Computed values

an adatom of Ni on free-standing monolayer arsenene (buckled honeycomb) was studied in HSE06 (remark: depends on the cell's size; such values missed their lab check), where its charge-state transition level (1+/0) referenced to the VBM equals 0.61 eV, its charge-state transition level (1+/0) under the CBM equals 1.66 eV and its ε(+1/0) vs. vacuum equals -5.25 eV. W on Ga's site in GaAl3P4 (P-43m) (an ordered alloy) was studied in HSE06 (remark: spin-orbit coupling matters here, and is left out; less sure for a partly filled d or f shell), where its charge-state transition level (1+/0) referenced to the VBM equals 1.54 eV, its charge-state transition level (1+/0) under the CBM equals 0.76 eV, its charge-state transition level (0/1-) referenced to the VBM equals 2.03 eV and its charge-state transition level (0/1-) under the CBM equals 0.27 eV. Within HISS, a Ga_Sn center in tetragonal rutile SnO2 (net spin 1 μB at charge 0 and 0 μB at charge -1) (remark: this method missed its lab check) is found to have a charge-state transition level (0/1-) referenced to the VBM of 1.37 eV and a charge-state transition level (0/1-) under the CBM of 2.68 eV. The (H_i + O_As) complex in GaAs (net spin 1 μB at charge +1 and 0 μB at charge 0, in a metastable form at charge 0) was studied in HISS (remark: one charge is never the lowest (negative U); it has rearranged away from the named sites; this method missed its lab check), where its charge-state transition level (1+/0) referenced to the VBM equals 0.77 eV and its charge-state transition level (1+/0) under the CBM equals 0.95 eV. Within r2SCAN with HSE06 band edges, K on Ga's site in Ga3AlP4 (P-43m) (an ordered alloy) is found to have a charge-state transition level (1+/0) referenced to the VBM of 0.33 eV, a charge-state transition level (1+/0) under the CBM of 1.95 eV, a charge-state transition level (0/1-) referenced to the VBM of 0.86 eV, a charge-state transition level (0/1-) under the CBM of 1.43 eV, a charge-state transition level (1-/2-) referenced to the VBM of 1.29 eV and a charge-state transition level (1-/2-) under the CBM of 1.00 eV. Within G0W0@r2SCAN + r2SCAN+rVV10 relaxation energies, a Sb_Mg center in ordered Mg0.75Cd0.25Te (P-43m) (an ordered alloy) (remark: spin-orbit coupling matters here, and is left out; a charge may not be stable; the host's gap may be too narrow; not converged with the cell's size; not checked against measurements) is found to have a charge-state transition level (2+/1+) referenced to the VBM of 0.48 eV. A Ti_Y center in cubic Y2O3 (Ia-3) (in its lowest form at each charge) was studied in HSE06 (remark: not checked against measurements), where its charge-state transition level (1+/0) referenced to the VBM equals 3.68 eV, its pressure coefficient of ε(+1/0) − EV equals 29 meV/GPa and its rate of change with pressure of EC − ET for the (+1/0) level equals 0 meV/GPa. Within DD-r2SCAN, the (Mg_Si + B_C) complex in 4H-SiC (P63mc) (on the quasi-cubic site of C and the quasi-cubic site of Si, net spin 2 μB at charge +1 and 1 μB at charge 0, in a metastable form at charge 0) (remark: one charge is never the lowest (negative U)) is found to have a charge-state transition level (1+/0) referenced to the VBM of 2.55 eV and a charge-state transition level (1+/0) under the CBM of 0.96 eV. The (Mo_In + Mg_In) complex in cubic In2O3 (in its lowest form at each charge) was studied in r2SCAN (remark: not checked against measurements), where its charge-state transition level (2+/1+) referenced to the VBM equals 1.43 eV, its pressure coefficient of ε(+2/+1) − EV equals -12 meV/GPa and its rate of change with pressure of EC − ET for the (+2/+1) level equals 45 meV/GPa. A Mn_i center in HfSiO4 (I41/amd) was studied in DD-RSH-CAM (remark: a lower state may be missing; less sure for a partly filled d or f shell; this method missed its lab check), where its charge-state transition level (4+/3+) referenced to the VBM equals 0.99 eV, its charge-state transition level (4+/3+) under the CBM equals 7.91 eV, its charge-state transition level (3+/2+) referenced to the VBM equals 2.45 eV, its charge-state transition level (3+/2+) under the CBM equals 6.45 eV, its charge-state transition level (2+/1+) referenced to the VBM equals 6.13 eV and its charge-state transition level (2+/1+) under the CBM equals 2.77 eV. Within HISS, an O_N center in sinoite (Si2N2O) (net spin 0 μB at charge -1 and 1 μB at charge -2, in a metastable form at charge -1) (remark: one charge is never the lowest (negative U); this method missed its lab check) is found to have a charge-state transition level (1-/2-) referenced to the VBM of 6.64 eV and a charge-state transition level (1-/2-) under the CBM of 0.79 eV. The (Cl_i + C_Si) complex in Si (net spin 0 μB at charge +1 and 1 μB at charge 0) was studied in HSE06, where its charge-state transition level (1+/0) referenced to the VBM equals 0.94 eV and its charge-state transition level (1+/0) under the CBM equals 0.20 eV. Within r2SCAN, the (V_N + Ti_Si) complex in beta-Si3N4 (on the N site with 3 Si neighbours at a mean 1.73 Å, net spin 0 μB at charge +1 and 1 μB at charge 0) (remark: this method missed its lab check) is found to have a charge-state transition level (1+/0) referenced to the VBM of 1.32 eV and a charge-state transition level (1+/0) under the CBM of 3.67 eV. A Cd_Hf center in HfO2 (P42/nmc) was studied in r2SCAN with HSE06 band edges (remark: the host's gap may be too narrow; the carriers probably lie mostly on the host's atoms), where its charge-state transition level (0/2-) referenced to the VBM equals 1.42 eV and its charge-state transition level (0/2-) under the CBM equals 4.94 eV. Experiment gives GaP (F-43m) a defect level above the valence band of 0.5 eV (for Cu, acceptor, radiative Cu level, approximate) and a defect level above the valence band of 540 meV (for Cu, acceptor, Cu3+ (d8)). A Cu_Ga center in GaP (net spin 2 μB at charge 0 and 1 μB at charge -1) was studied in r2SCAN (remark: this method missed its lab check), where its charge-state transition level (0/1-) referenced to the VBM equals 0.27 eV and its charge-state transition level (0/1-) under the CBM equals 1.58 eV. Within HSE06, the (V_N + Ca_Al) complex in AlN (in its lowest form at each charge) (remark: not checked against measurements) is found to have a charge-state transition level (1+/0) referenced to the VBM of 1.74 eV, a pressure coefficient of ε(+1/0) − EV of -16 meV/GPa and a rate of change with pressure of EC − ET for the (+1/0) level of 59 meV/GPa. C on Se's site beside a vacancy of Se in the same plane in free-standing monolayer 2H-MoSe2 was studied in rev-vdW-DF2 (remark: such values missed their lab check), where its charge-state transition level (1+/0) referenced to the VBM equals -0.27 eV, its charge-state transition level (1+/0) under the CBM equals 1.76 eV, its ε(+1/0) vs. vacuum equals -5.80 eV, its charge-state transition level (0/1-) referenced to the VBM equals 0.98 eV, its charge-state transition level (0/1-) under the CBM equals 0.52 eV and its ε(0/-1) vs. vacuum equals -4.56 eV. Within r2SCAN with HSE06 band edges, Pt on Zr's site in HfZrO4 (P-1) (an ordered alloy) (remark: spin-orbit coupling matters here, and is left out; less sure for a partly filled d or f shell; an unsure finite-size correction; the host's gap may be too narrow) is found to have a charge-state transition level (2-/4-) referenced to the VBM of 4.51 eV and a charge-state transition level (2-/4-) under the CBM of 0.87 eV. Within r2SCAN with HSE06 band edges, interstitial As in Zn2SnO4 (P4122) (remark: a lower state may be missing; the guest may have taken a host atom's site; an unsure finite-size correction; the host's gap may be too narrow) is found to have a charge-state transition level (5+/3+) referenced to the VBM of 1.59 eV and a charge-state transition level (5+/3+) under the CBM of 1.68 eV. Interstitial Au in alpha-Ga2O3 (R-3c) was studied in G0W0@r2SCAN + r2SCAN relaxation energies (remark: a lower state may be missing; spin-orbit coupling matters here, and is left out; less sure for a partly filled d or f shell; a charge may not be stable; the host's gap may be too narrow; the guest may have taken a host atom's site; not converged with the cell's size; not checked against measurements), where its charge-state transition level (2+/1+) referenced to the VBM equals 2.40 eV. Within PBEsol on r2SCAN geometries, an Ni atom inserted into amorphous Ga2O3 (mean over cells' lowest sites) (remark: not checked against measurements; a learned potential made the glass) is found to have a charge-state transition level (3+/2+) referenced to the VBM of 0.24 eV. Within r2SCAN+rVV10 + spin-orbit coupling, Ge adsorbed on free-standing single-layer h-BN (remark: such values missed their lab check) is found to have a charge-state transition level (2+/1+) referenced to the VBM of -1.82 eV, an ε(+2/+1) vs. vacuum of -7.86 eV, a charge-state transition level (1+/0) referenced to the VBM of 0.67 eV, an ε(+1/0) vs. vacuum of -5.37 eV, a charge-state transition level (0/1-) referenced to the VBM of 4.40 eV and an ε(0/-1) vs. vacuum of -1.65 eV. The (V_B + Be_B) complex in zinc-blende BAs (in its lowest form at each charge) was studied in DD-r2SCAN (remark: the spin is unsure; not checked against measurements), where its charge-state transition level (0/1-) referenced to the VBM equals 0.44 eV, its pressure coefficient of ε(0/-1) − EV equals -7 meV/GPa and its rate of change with pressure of EC − ET for the (0/-1) level equals 1 meV/GPa. Cr on Ti's site in anatase TiO2 (I41/amd) (net spin 2 μB at charge +2 and 1 μB at charge +1) was studied in HSE06 (remark: the same atoms are lower as another defect; the spin is unsure; the host itself traps this carrier about as well), where its charge-state transition level (2+/1+) referenced to the VBM equals 0.72 eV and its charge-state transition level (2+/1+) under the CBM equals 2.95 eV.